At the r2SCAN meta-GGA level, a Ti substitutional on Al in chalcopyrite AgAlS₂ (substituted fraction x = 1/8) shows a theoretical widest gap in the density of states around E_F of 1.245 eV and a theoretical HOMO-LUMO energy gap ΔE_HL of 0.591 eV. Measurements on undoped AgAlS2 (chalcopyrite, I-42d) find a band gap of 3.13 eV.
At the r2SCAN meta-GGA level, the (100) surface of zirconium platinum germanide (Zr₂PtGe) (#11) (10.2 Å slab) shows an average nearest-neighbour interatomic distance of 2.665 angstrom, a distance between the top and bottom atomic planes of the slab of 8.786 angstrom and a minimum interatomic distance of 2.563 angstrom.
At the HSE06 hybrid DFT level, the (001) surface of Ir1 P1 Te1 (#198) (12.0 Å slab) shows an electron affinity of 4.39 eV.
According to HSE06 hybrid DFT, the (100) surface of ordered Cd₀.₅Zn₀.₅O (#33) (14.7 Å slab) has a theoretical lowest direct band-gap energy E_dir of 1.685 eV.
According to r2SCAN meta-GGA, intermetallic Ba₅Ga (#123) has a cell length a of 4.226 angstrom, a lattice constant c of 18.36 angstrom, a crystal density of 3.831 g/cm3, an average nearest-neighbour interatomic distance of 3.875 angstrom and a minimum interatomic distance of 3.523 angstrom.
According to PBEsol+DMFT, a Pb substitutional on Li in lithium scandium niobium oxide (LiSc₂NbO₆) (#146) (substituted fraction x = 1/4) has a largest persistent d-electron local moment in the paramagnet of 0.702 μ_B and a maximum instantaneous local moment of a d shell of 1.462 μ_B.
At the PET-OMat-S (machine-learned potential) level, the (10-10) surface of palladium tin antimonide (Pd₆SnSb₂) (#189) (12.9 Å slab) shows an E_surf of 0.92 J/m2.
According to r2SCAN meta-GGA, barium lead strontium oxide (BaPb₂SrO₄) (#65) has a Hill-averaged shear modulus G_H of 44.19 GPa, a Hill-averaged Young's modulus of 114.2 GPa, a ν_VRH of 0.292, a longitudinal wave speed c_L in a polycrystal of 4.351 km s⁻¹, a transverse sound velocity v_t of the polycrystalline aggregate of 2.358 km s⁻¹ and a Θ_D (elastic) of 296.9 K.
At the r2SCAN meta-GGA level, Mn3CrAl4B4 (Cm) shows a density of states within about 0.4 eV of the Fermi energy of 0.464 states/eV per atom.
According to PET-OMat-S (machine-learned potential), intermetallic FePd₃Cu (#63) has a V/N of 14.1 Å³ per atom.
According to vdW-DF-cx, SrMg6Ga2 (P4/mmm) has a density of states within about 0.4 eV of the Fermi energy of 0.397 states/eV per atom.
According to r2SCAN meta-GGA, the (010) surface of BaTa2O6 (C2/m) (7.8 Å film) has a VBM depth below vacuum of 6.41 eV.
At the mBEEF level, ordered Ru₅Si₀.₅Ge₀.₅ (#12) (remark: doubtful: it includes the strain energy of another functional's geometry) shows an enthalpy of formation of 0.04 eV per atom.
At the AM05 level, a Co substitutional on Ru in hafnium ruthenium silicide (Hf₂RuSi₂) (#12) (substituted fraction x = 1/6) (remark: doubtful: it includes the strain energy of another functional's geometry) shows a ΔE_sub of 0.00 eV.
According to MS2, vanadium molybdenum germanide (V₃MoGe₈) (#71) (remark: doubtful: it includes the strain energy of another functional's geometry) has an enthalpy of formation of -0.25 eV per atom.
At the r2SCAN+rVV10 level, a neutral vacancy on the W sublattice (next to 6 Se) in Se6 Ta1 Te2 W3 (#187) (36-atom cell, μ_i = μ_i(pure element)) shows a defect formation enthalpy ΔH_f of 4.81 eV.
At the r2SCAN meta-GGA level, the (10-11) surface of magnesium nickel germanide (MgNi₆Ge₆) (#191) (3.8 Å slab) shows a vacuum work function of 4.67 eV.
According to HSE06 hybrid DFT, F1 O1 Sc1 (#92) has a theoretical widest gap in the density of states around E_F of 6.181 eV and a theoretical HOMO-LUMO energy gap ΔE_HL of 6.181 eV.
According to DFT (PBEsol), Ga5N2As2Sb (Cm) has a density of states within about 0.4 eV of the Fermi energy of 0.133 states/eV per atom.
According to r2SCAN meta-GGA, the (110) surface of intermetallic CoNi₂Zn (#123) (7.1 Å slab) has an E_surf of 2.07 J/m2.
According to v2-sregTM, a Co substitutional on Fe in iron gallium silicide (Fe₃GaSi₂) (#191) (dopant: Co, 16.7%) has a density of states within about 0.4 eV of the Fermi energy of 0.548 states/eV per atom, a degree of spin polarisation around E_F of -54.01 %, a total spin moment per cell of 7.032 μ_B and a max. atomic spin moment m_s of 1.563 μ_B.
According to HSEsol, intermetallic Ru₂Rh₃Pt₄ (#12) has a density of states within about 0.2 eV of the Fermi energy of 0.870 states/eV per atom.
According to r2SCAN meta-GGA, a neutral interstitial O atom in intermetallic Ti₆Ir₇Al₁₆ (#225) (29-atom cell, μ_i = μ_i(pure element)) (remark: doubtful) has a defect formation enthalpy ΔH_f of -4.97 eV.
At the DFT (PBEsol) level, the (101) surface of intermetallic Mg₂Pd (#140) (10.5 Å slab) shows a density of states within about 0.2 eV of the Fermi energy of 0.438 states/eV per atom.
According to r2SCAN meta-GGA, the (100) surface of intermetallic ScRu₄Sn₆ (#121) (10.2 Å slab) has a vacuum work function of 4.27 eV.
At the DFT (PBEsol) level, a neutral vacancy on the O sublattice (4-fold site) in sodium uranium oxide (NaUO₄) (#166) (24 atoms per supercell) shows a total spin moment per cell of 1.976 μ_B and a max. atomic spin moment m_s of 0.242 μ_B.
At the DFT-LDA level, ordered Nb₃Se₀.₅S₀.₅ (#200) shows a density of states within about 0.4 eV of the Fermi energy of 0.577 states/eV per atom.
According to rVV10, a two-dimensional structure of Pt3 S4 Se1 Te1 (#146) (2L) (remark: doubtful) has a VBM depth below vacuum of 4.80 eV.
According to TM, intermetallic TaRhNi₂ (#38) has a density of states within about 0.4 eV of the Fermi energy of 0.490 states/eV per atom.
At the HSE06 hybrid DFT level, a Fe substitutional on Zn (site 1 of 3) in ordered Hg₀.₄Zn₀.₆Se (#8) (substituted fraction x = 1/9) shows a theoretical widest gap in the density of states around E_F of 0.747 eV, a theoretical HOMO-LUMO energy gap ΔE_HL of 0.747 eV, a total spin moment per cell of 4 μ_B and a max. atomic spin moment m_s of 3.550 μ_B.
At the r2SCAN+rVV10 level, the (11-20) surface of Rh3Co4 (R-3m) (6.5 Å film) (remark: doubtful) shows a degree of spin polarisation around E_F of -63.13 %.
According to DFT (PBEsol), ordered Ba₀.₅Sr₀.₅Au₂ (#191) has a minimum optical phonon frequency ω_min at the Γ point (imaginary modes negative) of 29.83 1/cm.